GGA-PBEsol gives antiperovskite Sc3InN (space group Pm-3m) a resistivity at 300 K of a square wire 8 nm wide of 44.4 μΩ cm.
GGA-PBEsol predicts that ScCoNiSi3 (space group I4/mmm) has a resistivity at 300 K of a square wire 8 nm wide of 43.0 μΩ cm.
GGA-PBEsol predicts that ZrTa₂C₃ (space group P3̄m1, #164) has a resistivity at 300 K of a square wire 8 nm wide of 30.5 μΩ cm.
GGA-PBEsol gives Y3Se2S2 (space group C2/m) a resistivity at 300 K of a square wire 8 nm wide of 56.7 μΩ cm.
GGA-PBEsol gives ScTi2N3 (space group C2/m) a resistivity at 300 K of a square wire 8 nm wide of 29.8 μΩ cm.
GGA-PBEsol predicts that LuBeGe (space group P-6m2) has a resistivity at 300 K of a square wire 8 nm wide of 26.8 μΩ cm.
GGA-PBEsol gives La2Cu2Ga (space group Immm) a resistivity at 300 K of a square wire 8 nm wide of 90.5 μΩ cm.
GGA-PBEsol gives MgRh6GeAs3 (space group P-6m2) a resistivity at 300 K of a square wire 8 nm wide of 82.5 μΩ cm.
GGA-PBEsol predicts that In3GeO6 (space group R-3) has a resistivity at 300 K of a square wire 8 nm wide of 56.3 μΩ cm.
GGA-PBEsol gives AuAl (space group P21/m) a resistivity at 300 K of a square wire 8 nm wide of 16.0 μΩ cm.
GGA-PBEsol gives La₄N₃F (space group Pm3̄m, #221) a resistivity at 300 K of a square wire 8 nm wide of 53.0 μΩ cm.
GGA-PBEsol predicts that Y₂InSe (space group Cmcm, #63) has a resistivity at 300 K of a square wire 8 nm wide of 45.9 μΩ cm.